DFT results

(100)-oriented N1 Sc6 Zr2 surface (No. 15), terminated by Sc3Zr over N / r2SCAN / surface energy: 1.4 J/m2
(001)-oriented Ga1 Pd1 Y1 surface (No. 62), terminated by Ga over Pd / r2SCAN / surface energy: 1.6 J/m2
NaH2AsO4·H2O (P21/m), (10-1) surface, ending in O over H and H / r2SCAN+rVV10 / surface energy: 0.3 J/m2
(110)-oriented Co3 Hf2 Si4 surface (No. 60), terminated by Hf over Si / r2SCAN / surface energy: 2.0 J/m2
maslovite (BiPtTe), (100) surface plane, terminated by BiTe over 2 Pt / r2SCAN+rVV10 / surface energy: 0.6 J/m2
(112)-oriented Ir4 Mn3 Ni1 surface (No. 47), terminated by Ir4 Mn3 Ni1 over Ir4 Mn3 Ni1 / r2SCAN / surface energy: 2.3 J/m2
(10-10)-oriented Al3 La9 O2 surface (No. 164), terminated by half a layer of LaAl over 2 La / r2SCAN / surface energy: 1.0 J/m2
(111)-oriented L21 Fe2TiSn surface, terminated by half a layer of Sn over Fe / r2SCAN / surface energy: 1.9 J/m2
(100)-oriented double perovskite Sr2FeMoO6 surface (No. 87), terminated by half a layer of O over half a layer of O and Sr2FeMoO2 / r2SCAN / surface energy: 1.1 J/m2
BaIr2B2 (I4/mmm), (103) surface, ending in Ir over B / r2SCAN / surface energy: 1.4 J/m2
(111)-oriented Heusler DyPd2Sn surface, terminated by half a layer of Sn over Pd / r2SCAN / surface energy: 1.3 J/m2
YAl (Cmcm), (010) surface, ending in Y over Al / r2SCAN / surface energy: 0.8 J/m2
(010)-oriented Ba2 Mg1 O3 surface (No. 15), terminated by 2 Ba over 2 O / r2SCAN / surface energy: 0.6 J/m2
(111)-oriented Heusler YPd2Sb surface, terminated by half a layer of Sb over Pd / r2SCAN / surface energy: 1.0 J/m2
(11-1)-oriented C8H10BaN2O7 surface (No. 15), terminated by H2O (out of CH4O2N) over CH, C (out of CO), O (out of CO), H, BaCO, CH2ON (out of CH4O2N) and CON / r2SCAN+rVV10 / surface energy: 0.3 J/m2
(100)-oriented F4 Fe1 Zn1 surface (No. 65), terminated by F over ZnFeF2 / r2SCAN+U / surface energy: 0.7 J/m2